[ωB97M-V//ωB97X-D3(BJ)] gaseous VEtCl2, name: dichloro(ethyl)vanadium (remark: not checked against measurements): adiabatic EA with rearrangement of the anion = 2.08 eV
[CCSD(T)//ωB97X-D3(BJ)] gaseous OCH3, name: methoxy radical: adiabatic electron affinity = 1.54 eV
[ωB97M-V//ωB97X-D3(BJ)] gaseous SbMe(NCO), name: (isocyanato)(methyl)antimony (remark: not checked against measurements): adiabatic electron affinity = 1.52 eV
[B2GP-PLYP-D3(BJ)//ωB97X-D3(BJ)] gaseous GaMe2Et, name: ethyldimethylgallium (remark: not checked against measurements; the ion is at best metastable): adiabatic electron affinity = -0.16 eV, anion vertical detachment energy = 0.61 eV
[ωB97M-V//ωB97X-D3(BJ)] gaseous MoCl(NEt2), name: chloro(diethylamido)molybdenum (remark: not checked against measurements; a ground state's spin is unsure): adiabatic electron affinity = 1.06 eV
[ωB97M-V//ωB97X-D3(BJ)] gaseous SiH2(nPr), name: dihydrido(propyl)silicon: adiabatic electron affinity = 1.30 eV
[r2SCAN-D4//ωB97X-D3(BJ)] gaseous SiH2Me, name: dihydrido(methyl)silicon (remark: this method's mean absolute error is over its lab check's limit): adiabatic electron affinity = 0.97 eV
[B2GP-PLYP-D3(BJ)//ωB97X-D3(BJ)] gaseous SO2Cl, name: chlorodioxosulfur: adiabatic electron affinity = 4.15 eV
[B2GP-PLYP-D3(BJ)//ωB97X-D3(BJ)] gaseous CoS, name: cobalt monosulfide (remark: not checked against measurements; a ground state's spin is unsure): adiabatic electron affinity = 1.73 eV, anion vertical detachment energy = 1.87 eV
[B2GP-PLYP-D3(BJ)//ωB97X-D3(BJ)] gaseous CH2ClI, name: chloroiodomethane (remark: not checked against measurements): adiabatic electron affinity EA_ad (anion fragments into a weakly bound complex) = 1.16 eV, vertical photodetachment energy of the anion (loosely associated fragments) = 3.19 eV
[ωB97M-V//ωB97X-D3(BJ)] gaseous Al(CH2SiMe3)Cl, name: chloro(trimethylsilylmethyl)aluminium (remark: not checked against measurements): adiabatic electron affinity = 1.73 eV
[ωB97M-V//ωB97X-D3(BJ)] gaseous Fe(NH2), name: amidoiron (remark: not checked against measurements; a ground state's spin is unsure): adiabatic electron affinity = 1.15 eV
[ωB97M-V//ωB97X-D3(BJ)] gaseous ZnMe(OtBu), name: (tert-butoxo)(methyl)zinc (remark: not checked against measurements; the ion is at best metastable): adiabatic electron affinity = -0.21 eV, anion vertical detachment energy = 0.79 eV
[ωB97M-V//ωB97X-D3(BJ)] gaseous ZnEt(NHMe2), name: (dimethylamine)(ethyl)zinc (remark: not checked against measurements): adiabatic electron affinity EA_ad (anion fragments into a weakly bound complex) = 0.68 eV
[ωB97M-V//ωB97X-D3(BJ)] gaseous ZrH2F, name: fluorodihydridozirconium (remark: not checked against measurements; a ground state's spin is unsure): adiabatic electron affinity = 0.75 eV, anion vertical detachment energy = 0.86 eV
[CCSD(T)//ωB97X-D3(BJ)] gaseous GaMe2(OMe), name: methoxodimethylgallium (remark: not checked against measurements; the ion is at best metastable): adiabatic electron affinity = 0.01 eV, anion vertical detachment energy = 0.93 eV
[B2GP-PLYP-D3(BJ)//ωB97X-D3(BJ)] gaseous Si(NH2), name: amidosilicon (remark: not checked against measurements; a ground state's spin is unsure; the ion is at best metastable): adiabatic electron affinity = -0.05 eV, anion vertical detachment energy = 0.22 eV
[ωB97M-V//ωB97X-D3(BJ)] gaseous HfCl3(NCMe), name: (acetonitrile)trichlorohafnium (remark: not checked against measurements): adiabatic electron affinity = 1.67 eV
[B2GP-PLYP-D3(BJ)//ωB97X-D3(BJ)] gaseous Ni(C2H4)(CO)3, name: tricarbonyl(ethylene)nickel (remark: not checked against measurements; spin-contaminated): adiabatic electron affinity EA_ad (anion fragments into a weakly bound complex) = -0.12 eV, vertical photodetachment energy of the anion (loosely associated fragments) = 1.01 eV
[r2SCAN-D4//ωB97X-D3(BJ)] gaseous WSCl, name: chlorosulfidotungsten (remark: not checked against measurements; a ground state's spin is unsure): adiabatic electron affinity = 1.68 eV, anion vertical detachment energy = 1.76 eV
[ωB97M-V//ωB97X-D3(BJ)] gaseous Si(iPr)F2, name: difluoro(isopropyl)silicon: adiabatic electron affinity = 1.79 eV
[r2SCAN-D4//ωB97X-D3(BJ)] gaseous SiF2(NH3), name: amminedifluorosilicon (remark: not checked against measurements; the ion is at best metastable; a dipole-bound anion wouldn't show in this basis): adiabatic electron affinity EA_ad (anion fragments into a weakly bound complex) = 0.04 eV
[PBE0-D3(BJ)//ωB97X-D3(BJ)] gaseous Rh(PMe3), name: (trimethylphosphine)rhodium (remark: not checked against measurements; more diffuse functions might bind the anion more; the ion is at best metastable): adiabatic electron affinity = 0.22 eV, anion vertical detachment energy = 0.32 eV
[PBE0-D3(BJ)//ωB97X-D3(BJ)] gaseous Zr(NHMe)4, name: tetrakis(methylamido)zirconium (remark: not checked against measurements; more diffuse functions might bind the anion more; the ion is at best metastable): adiabatic electron affinity = -0.48 eV, anion vertical detachment energy = 0.26 eV